## AlN, complex formed by a zirconium-on-aluminum substitution and an aluminum vacancy (Zr$_{\mathrm{Al}}$–V$_{\mathrm{Al}}$), charge -1, spin 1/2, about C1 symmetry, nucleus: Al with 4 N at 1.86 to 1.89 Å, 1.89 Å from the atom with the most spin
HSE06 hybrid DFT results
remark: the isotropic part lacks core polarization
isotropic hyperfine parameter a for ²⁷Al: -25.8 MHz
²⁷Al dipolar hyperfine coupling b (A$_{∥}$ = a$_{iso}$ + 2b): 1.24 MHz

## alpha-Al2O3 (R-3c), Cl on O's site next to La on Al's site, charge 0, spin 1/2, about C1 symmetry, nucleus: Al with 6 O at 1.80 to 2.03 Å, 4.9 Å from the atom with the most spin
PBEsol on HSE06 geometries results
remark: this charge is never the stable one; the isotropic part lacks core polarization
isotropic hyperfine parameter a for ²⁷Al: 58.0 MHz
²⁷Al dipolar hyperfine coupling b (A$_{∥}$ = a$_{iso}$ + 2b): 0.82 MHz